1. Li1 O6 Os1 Y2 [P21/c, no. 14]: DFT-PBEsol ⟨d_NN⟩ (Y site, 8-fold coordination) 2.410 Å
2. fergusonite yttrium niobate: DFT-PBEsol ⟨d_NN⟩ (Y site, 8-fold coordination) 2.342 Å